Calculated properties

With r2SCAN+rVV10, we obtain for Pca2₁ ZrO2 with 6.25% Y on cation sites, compensated by vacancies on 1.56% of O sites ((111) film, in-plane biaxial strain -3%, a single quasi-random Zr30Y2O63 configuration, best (lowest) unconstrained path found for reversing P in 32 f.u.) (remark: not checked against measurements; the path passes a structure below both polar states) a switching barrier Eb of 15.4 meV per formula unit.
Calculations on the product complex of the gas-phase reaction Hf(N(CH3)2)3Cp + C6H5OH → Hf(OC6H5)(N(CH3)2)2Cp + HN(CH3)2 (singlet; second reactant: a molecular model of a phenolic hydroxyl; surface modeled: an oxidised carbon mask, or a resist) with ωB97X-D3(BJ) yield a scissile Hf–N bond distance of 2.51 angstrom, a Hf-N MBO (bond broken on reaction) of 0.29, a scissile H–O bond distance of 2.56 angstrom, a H-O MBO (bond broken on reaction) of 0.00, a Hf-O internuclear distance for the bond formed in going from reactants to products of 2.04 angstrom and a Hf–O Mayer BO (bond made in the reaction) of 0.78.
With harmonic transition-state theory on r2SCAN+rVV10//rev-vdW-DF2, we obtain for the reaction cyclo[CH(SiCl2)CHCHCHCH]* → cyclo[CH(SiCl)CHCHCHCH]* + Cl* on Ni/Si-terminated NiSi(010) (axes b < a < c) (remark: the same calculation in rev-vdW-DF2 missed its lab check on barriers; the saddle has no imaginary mode on a rigid slab) a log10(k1/s⁻¹), forward step, T = 200 °C of 8.6, a log10(k1/s⁻¹), forward step, T = 300 °C of 9.3, a log10(k1/s⁻¹), forward step, T = 400 °C of 9.8 and a log₁₀(k_−1/s⁻¹), reverse step, per site with θ = 1 for each reacting adsorbate, T = 300 °C of 5.9.
Calculations on a Se_C center in 4H-SiC [P6_3mc] (at the h site of C, total magnetic moment 1 μ_B for q = +1 and 0 μ_B for q = 0) with HISS (remark: such values missed their lab check) yield a vertical transition energy for radiative electron capture, initial charge state +1 of 0.07 eV, a vertical absorption energy for exciting an electron from the defect at charge 0 to the conduction band of 1.17 eV, a vertical transition energy for radiative hole capture, initial charge state 0 of 2.51 eV and a vertical excitation energy from the VBM to the defect level, initial charge state +1 of 3.61 eV.
With RPBE on rescaled r2SCAN geometries, we obtain for a free-standing 1.53 nm diameter [2-1-10] nanowire of Os [P63/mmc] (36 atoms per repeat) a DOS at EF of 1.18 states/(eV atom).
With LAK on r2SCAN geometries, we obtain for an O atom (bonded to 1 In and 2 Ga; 3.65 Å from the defect) at interstitial H (charge +1; as a hydroxyl; nearest metals Ga at 2.5 Å, In at 2.6 Å, Zn at 2.7 Å, Ga at 2.9 Å and Ga at 3.3 Å) in amorphous In-Ga-Zn oxide (In:Ga:Zn = 1:3:2) (remark: such values missed their lab check; a learned potential made the glass) a ¹⁷O quadrupolar coupling constant C_Q of 4.24 MHz.
Calculations on chlorine substituting for aluminum at the Σ9 (221)[1-10] symmetric tilt grain boundary in CsCl-type NiAl (solute replacing Al at 0.4 Å from the GB plane, coverage of 1 atom per 0.74 nm²) with DFT (r2SCAN) (remark: not checked against measurements) yield an E_seg relative to a substitutional site in bulk NiAl (negative if bound) of -1.56 eV.
Calculations on the aqueous oxidation of the Si-H bond of Si(OSiH3)3-H (a cluster model of silicon's native oxide) by H2O2 with NH3 (microsolvated by 3 additional waters, 1 M etchant with its components preassociated, oxidation via a stepwise route) with ωB97M-V/SMD//B3LYP-D4 (remark: this method missed its lab check) yield a ΔG‡ at 25 °C (maximum rise in G from the reactants or any prior minimum) of 91.0 kJ mol⁻¹ and a log10 of the Eyring rate constant per bond (s⁻¹) at 25 °C and 1 M preassociated etchant of -3.1.
Calculations on single In atom on freestanding pristine monolayer 1H-MoSe2 (at the site where it adsorbs) with r2SCAN+rVV10 yield an In Bader charge of 0.66 e and a minimum In–Se separation of 2.96 angstrom.
With DFT (LDA), we obtain for polar orthorhombic (Pca21) Hf0.5Zr0.5O2 with Al on 6.25% of the cation sites and compensating vacancies on 1.56% of the O sites (stress-free, one quasi-random Hf15Zr15Al2O63 cell, lowest unconstrained path found for polarization reversal in 32 formula units) (remark: not checked against measurements) a switching barrier Eb of 31.4 meV per formula unit.
Calculations on a tantalum adatom on tungsten (110) with r2SCAN+rVV10 (remark: this method missed its lab check on metal adatoms) yield an adatom adsorption energy E_ads (gas-phase atom as zero, negative if bound) of -7.470 eV.
Calculations on a wurtzite Al0.67Sc0.33N(0001) capacitor with Zr(0001) electrodes under short-circuit boundary conditions (single-domain film of 8 cation layers, zigzag-chain ordering of the minority cation, hcp Zr coherently strained to the film) with LDA on r2SCAN+rVV10 geometries (remark: not checked against measurements; an interface reacted; a band edge may be pinned at the Fermi level) yield an out-of-plane internal field E_int in the film (positive if parallel to the polarization) of 0.3 MV/cm.
With B3LYP-D4/C-PCM with no outer waters, we obtain for Cu(NH2OH)2(H2O)4²⁺ (aq) (octahedral, doublet, ligand bound by 1 O on N and 1 amine N, protonated at O on N and amine N; ligand, in any protonation state: hydroxylamine) a largest harmonic wavenumber of 3843 cm^-1.
Calculations on interstitial H near the interface of HfO2 on In-terminated InP(001) (0.1 Å into the amorphous HfO2 from interface 2, the lower cation-terminated (001) face of InP against HfO2, bonded to 1 O at charge +1, bonded to 1 O at charge -1) with HISS (remark: one site in one model; a metastable level in HSE06; includes a wider rearrangement of the stack; the H stays a proton, with its electrons on the stack's own atoms; the same calculation in HSE06 missed its lab check) yield a (0/-1) charge transition level above the VBM of InP of 1.25 eV.
With ωB97M(2)//PBE0-D3(BJ), we obtain for the gas-phase reaction Mo((CH3)3CN)2Cl2 → Mo(CH3C(CH3)N)((CH3)3CN)Cl2 + CH3 (remark: not checked against measurements) a molar reaction enthalpy at 298 K of 284.5 kJ mol⁻¹.
Calculations on an adatom of Bi on free-standing monolayer GaSe with hybrid DFT (HSE06) (remark: the defect holds the carrier little better than the perfect sheet does; the same atoms are lower as another defect; such values missed their lab check) yield an E(-/2-) - E_VBM of 3.42 eV, an E_CBM - E(-/2-) of -0.58 eV and a vacuum-aligned ε(-1/-2) of -2.89 eV.
With RPBE//r2SCAN+rVV10, we obtain for the reaction C5HF6O2* + H2O → Hhfac + OH* at a full inhibitor layer of hexafluoroacetylacetone (enol) (bound by Hhfac → C5HO2F6* + ½ H2; 2.7 per nm²) on bare (111) face of copper (A = 1.48 nm² per cell) (remark: r2SCAN+rVV10 missed its lab check on layers' densities and losses) an ETS − E(separated reactants) of 1.60 eV, an E(adsorbed products) − E(separated reactants) of 1.55 eV, an overall reaction energy, separated reactants to separated products of -1.33 eV and an energy of desorption of the volatile product of -2.88 eV.
With DFT (r2SCAN), we obtain for Pca2₁ HfO2 with 6.25% Al on cation sites, compensated by vacancies on 1.56% of O sites ((001)-oriented film, ε = -3% (biaxial), one Hf30Al2O63 special quasirandom structure, monodomain, x1 along the long cell axis, x3 along P referenced to fluorite) (remark: not checked against measurements) a substrate-clamped piezoelectric constant d33,f in the out-of-plane direction of -0.10 pm/V.
With rev-vdW-DF2//r2SCAN+rVV10, we obtain for the reaction I* + H* → HI(g) (recombinative desorption) at two bonded surface atoms (Ge-I and Ge-H) on otherwise hydrogen-covered silicon (110) surface (A = 1.25 nm² per surface cell) (remark: not checked against measurements) an energy change of reaction, final state = separated products of 2.10 eV, a pre-desorption reaction energy (to adsorbed products) of 1.71 eV and an energy required to desorb the gaseous product of 0.39 eV.
Calculations on a Zn atom (bonded to 4 O; 3.69 Å from the defect) at an O vacancy (charge +2; the missing O was bonded to 2 In and 1 Ga; nearest metals In at 2.1 Å, In at 2.5 Å, Ga at 2.6 Å, Ga at 3.2 Å and Zn at 3.6 Å) in low-density amorphous InGaZnO4 (5.53 g/cm³) with DFT (r2SCAN) (remark: such values missed their lab check; a learned potential made the glass; includes a lasting rearrangement of the glass) yield a ⁶⁷Zn NQCC (C_Q) of 27.3 MHz and a quadrupolar asymmetry of 0.56.
With ωB97M-V/SMD//B3LYP-D4 with no outer waters, we obtain for [Pd(OH)2(H2O)2] dissolved in water (singlet square-planar complex) a Pd–OH Wiberg bond index of 0.51 and a Wiberg index of the palladium–water bond of 0.22.
With DFT (r2SCAN), we obtain for an In atom (bonded to 7 O; to 6 O without the defect; 3.18 Å from the defect) at interstitial H (charge +1; as a hydroxyl; nearest metals In at 2.7 Å, In at 2.7 Å, In at 2.9 Å, Ga at 2.9 Å and In at 3.0 Å) in amorphous ternary oxide containing indium and gallium in a mole ratio of 1 to 1 (remark: not checked against measurements; a learned potential made the glass; without the cell's charged background, about 0.2 eV higher per unit of positive charge; with the core hole its sign may differ) an initial-state In 1s binding energy relative to the average for indium in the defect-free film of 0.28 eV and a defect-induced initial-state shift in the In 1s binding energy of the same atom of 0.14 eV.
Calculations on a Ga atom (bonded to 5 O; to 6 O without the defect; 2.65 Å from the defect) at interstitial H (charge -1; as a hydroxyl; nearest metals Ga at 2.4 Å, Ga at 2.5 Å, Ga at 2.5 Å, Ga at 2.6 Å and Ga at 2.7 Å) in amorphous form of Ga2O3 with HSE06 on r2SCAN geometries (remark: such values missed their lab check; a learned potential made the glass; metals trap two of the electrons, and in HSE06 such forms are almost never as stable as charge +1; includes a lasting rearrangement of the glass) yield a gallium-71 quadrupolar coupling C_Q of 20.0 MHz.
With LC-ωPBE-D3(BJ)/SMD//B3LYP-D4, we obtain for aqueous-phase oxidative attack of HOCl on the Ge–Ge bond of a GeH2(GeH3)-GeH3 cluster representing germanium (3 additional explicit water molecules, 1 M etchant, single-step oxidation) (remark: this method missed its lab check; B3LYP-D4 and ωB97M-V disagree, so the saddle may be misplaced; ωB97M-V's barriers for Ge and SiGe are far above those from measured etch rates) a ΔG‡ at 25 °C (maximum rise in G from the reactants or any prior minimum) of 173.8 kJ mol⁻¹ and a log10 of the per-bond transition state theory rate in s⁻¹ at 25 °C in 1 M etchant of -17.7.